First-principles data

Formula; Space group; Case; Functional; Result
cesium strontium magnesium sulfide (Cs₂SrMg₂S₄); C2/m, #12; +0.8% biaxial strain in the (001) plane; MACE-MPA-0+D3(BJ) (machine-learned potential); "energy relative to the unstrained cell 0.699 meV/atom; mean in-plane stress, positive in tension 0.473 GPa"
rock-salt InN; Fm-3m; +0.5% uniaxial strain along [111]; r2SCAN+rVV10; "energy relative to the unstrained cell 0.277 meV/atom; uniaxial stress, positive in tension 1.618 GPa"